According to DFT (r2SCAN), eta-carbide Nb$_{4}$Ni$_{2}$C has a Nb RMS displacement per axis at 298 K of 0.064 Å, a Ni RMS displacement per axis at 298 K of 0.074 Å and a C RMS displacement per axis at 298 K of 0.064 Å.

According to DFT (r2SCAN), SrCdAsH in No. 186 has a Sr RMS displacement per axis at 298 K of 0.100 Å, a Cd RMS displacement per axis at 298 K of 0.104 Å, an As RMS displacement per axis at 298 K of 0.093 Å and a H RMS displacement per axis at 298 K of 0.168 Å.

According to r2SCAN+rVV10, Th3P4-type La$_{3}$Se$_{4}$ has a La RMS displacement per axis at 298 K of 0.097 Å and a Se RMS displacement per axis at 298 K of 0.094 Å.

According to DFT (r2SCAN), KBeP$_{3}$O$_{9}$ in No. 19 has a K RMS displacement per axis at 298 K of 0.149 Å, a Be RMS displacement per axis at 298 K of 0.093 Å, a P RMS displacement per axis at 298 K of 0.087 Å and an O RMS displacement per axis at 298 K of 0.116 Å.

At the r2SCAN+U level, LiMnAsO4 in Pnma shows a Li RMS displacement per axis at 298 K of 0.150 Å, a Mn RMS displacement per axis at 298 K of 0.085 Å, an As RMS displacement per axis at 298 K of 0.074 Å and an O RMS displacement per axis at 298 K of 0.098 Å.

According to DFT (r2SCAN), Ba$_{7}$CaIr$_{2}$O$_{12}$ in No. 155 has a Ba RMS displacement per axis at 298 K of 0.086 Å, a Ca RMS displacement per axis at 298 K of 0.081 Å, an Ir RMS displacement per axis at 298 K of 0.063 Å and an O RMS displacement per axis at 298 K of 0.092 Å.

According to DFT (r2SCAN), SrCuAs in No. 194 has a Sr RMS displacement per axis at 298 K of 0.091 Å, a Cu RMS displacement per axis at 298 K of 0.096 Å and an As RMS displacement per axis at 298 K of 0.085 Å.

At the r2SCAN+rVV10 level, CaMg$_{2}$SbAs in No. 156 shows a Ca RMS displacement per axis at 298 K of 0.105 Å, a Mg RMS displacement per axis at 298 K of 0.104 Å, a Sb RMS displacement per axis at 298 K of 0.093 Å and an As RMS displacement per axis at 298 K of 0.091 Å.

According to r2SCAN+U, Mg$_{2}$Ni$_{2}$Ta$_{2}$O$_{9}$ in No. 165 has a Mg RMS displacement per axis at 298 K of 0.072 Å, a Ni RMS displacement per axis at 298 K of 0.067 Å, a Ta RMS displacement per axis at 298 K of 0.056 Å and an O RMS displacement per axis at 298 K of 0.072 Å.

At the DFT (r2SCAN) level, AgPtIrO$_{6}$ in No. 163 shows an Ag RMS displacement per axis at 298 K of 0.087 Å, a Pt RMS displacement per axis at 298 K of 0.074 Å, an Ir RMS displacement per axis at 298 K of 0.074 Å and an O RMS displacement per axis at 298 K of 0.093 Å.

At the DFT (r2SCAN) level, NaAg3O2 in Ibam shows a Na RMS displacement per axis at 298 K of 0.120 Å, an Ag RMS displacement per axis at 298 K of 0.132 Å and an O RMS displacement per axis at 298 K of 0.122 Å.

According to DFT (r2SCAN), Na$_{2}$Ho$_{2}$B$_{2}$TeO$_{10}$ in No. 14 has a Na RMS displacement per axis at 298 K of 0.128 Å, a Ho RMS displacement per axis at 298 K of 0.065 Å, a B RMS displacement per axis at 298 K of 0.076 Å, a Te RMS displacement per axis at 298 K of 0.060 Å and an O RMS displacement per axis at 298 K of 0.087 Å.

According to DFT (r2SCAN), Al$_{2}$Sn(BO$_{3}$)$_{2}$F$_{2}$ in No. 141 has an Al RMS displacement per axis at 298 K of 0.071 Å, a Sn RMS displacement per axis at 298 K of 0.089 Å, a B RMS displacement per axis at 298 K of 0.074 Å, an O RMS displacement per axis at 298 K of 0.085 Å and a F RMS displacement per axis at 298 K of 0.091 Å.

At the DFT (r2SCAN) level, Ag$_{3}$SbS$_{4}$ in No. 31 shows an Ag RMS displacement per axis at 298 K of 0.209 Å, a Sb RMS displacement per axis at 298 K of 0.119 Å and a S RMS displacement per axis at 298 K of 0.153 Å.

At the DFT (r2SCAN) level, K$_{2}$PdS$_{2}$ in No. 71 shows a K RMS displacement per axis at 298 K of 0.136 Å, a Pd RMS displacement per axis at 298 K of 0.095 Å and a S RMS displacement per axis at 298 K of 0.111 Å.

At the DFT (r2SCAN) level, Pb$_{2}$VO$_{2}$F$_{5}$ in No. 2 shows a Pb RMS displacement per axis at 298 K of 0.119 Å, a V RMS displacement per axis at 298 K of 0.103 Å, an O RMS displacement per axis at 298 K of 0.140 Å and a F RMS displacement per axis at 298 K of 0.134 Å.

At the DFT (r2SCAN) level, L12-ordered CrPt$_{3}$ shows a Cr RMS displacement per axis at 298 K of 0.069 Å and a Pt RMS displacement per axis at 298 K of 0.065 Å.

According to DFT (r2SCAN), Sr$_{2}$Ru$_{7}$O$_{18}$ in No. 2 has a Sr RMS displacement per axis at 298 K of 0.109 Å, a Ru RMS displacement per axis at 298 K of 0.058 Å and an O RMS displacement per axis at 298 K of 0.078 Å.

At the DFT (r2SCAN) level, Ba$_{2}$CaB$_{6}$O$_{12}$ in No. 148 shows a Ba RMS displacement per axis at 298 K of 0.098 Å, a Ca RMS displacement per axis at 298 K of 0.093 Å, a B RMS displacement per axis at 298 K of 0.097 Å and an O RMS displacement per axis at 298 K of 0.114 Å.

At the DFT (r2SCAN) level, Er$_{3}$Al$_{5}$O$_{12}$ in No. 230 shows an Er RMS displacement per axis at 298 K of 0.058 Å, an Al RMS displacement per axis at 298 K of 0.057 Å and an O RMS displacement per axis at 298 K of 0.065 Å.

At the DFT (r2SCAN) level, CuScOS in P4/nmm shows a Cu RMS displacement per axis at 298 K of 0.146 Å, a Sc RMS displacement per axis at 298 K of 0.086 Å, an O RMS displacement per axis at 298 K of 0.083 Å and a S RMS displacement per axis at 298 K of 0.105 Å.

According to r2SCAN+rVV10, Pb$_{2}$PdBr$_{6}$ in No. 14 has a Pb RMS displacement per axis at 298 K of 0.160 Å, a Pd RMS displacement per axis at 298 K of 0.123 Å and a Br RMS displacement per axis at 298 K of 0.150 Å.

According to r2SCAN+U, cavoite (CaV$_{3}$O$_{7}$) has a Ca RMS displacement per axis at 298 K of 0.088 Å, a V RMS displacement per axis at 298 K of 0.074 Å and an O RMS displacement per axis at 298 K of 0.100 Å.

According to r2SCAN+U, Cr$_{2}$ReO$_{6}$ in No. 136 has a Cr RMS displacement per axis at 298 K of 0.052 Å, a Re RMS displacement per axis at 298 K of 0.046 Å and an O RMS displacement per axis at 298 K of 0.065 Å.

At the DFT (r2SCAN) level, GdV6Sn6 in P6/mmm shows a Gd RMS displacement per axis at 298 K of 0.078 Å, a V RMS displacement per axis at 298 K of 0.070 Å and a Sn RMS displacement per axis at 298 K of 0.074 Å.

At the DFT (r2SCAN) level, Mg(HSeO3)2 in P21/c shows a Mg RMS displacement per axis at 298 K of 0.099 Å, a H RMS displacement per axis at 298 K of 0.155 Å, a Se RMS displacement per axis at 298 K of 0.102 Å and an O RMS displacement per axis at 298 K of 0.124 Å.

According to DFT (r2SCAN), Li3As in P63/mmc has a Li RMS displacement per axis at 298 K of 0.148 Å and an As RMS displacement per axis at 298 K of 0.092 Å.

According to r2SCAN+rVV10, PtN$_{2}$Se$_{2}$ in No. 12 has a Pt RMS displacement per axis at 298 K of 0.077 Å, a N RMS displacement per axis at 298 K of 0.316 Å and a Se RMS displacement per axis at 298 K of 0.086 Å.

According to DFT (r2SCAN), α-AlF$_{3}$ in No. 167 has an Al RMS displacement per axis at 298 K of 0.062 Å and a F RMS displacement per axis at 298 K of 0.087 Å.

According to r2SCAN+rVV10, Ca5In2Sb6 in Pbam has a Ca RMS displacement per axis at 298 K of 0.116 Å, an In RMS displacement per axis at 298 K of 0.115 Å and a Sb RMS displacement per axis at 298 K of 0.109 Å.

According to r2SCAN+U, double perovskite Ca$_{2}$CoTeO$_{6}$ has a Ca RMS displacement per axis at 298 K of 0.081 Å, a Co RMS displacement per axis at 298 K of 0.070 Å, a Te RMS displacement per axis at 298 K of 0.054 Å and an O RMS displacement per axis at 298 K of 0.083 Å.

At the DFT (r2SCAN) level, wolframite-type ScTaO$_{4}$ shows a Sc RMS displacement per axis at 298 K of 0.068 Å, a Ta RMS displacement per axis at 298 K of 0.058 Å and an O RMS displacement per axis at 298 K of 0.075 Å.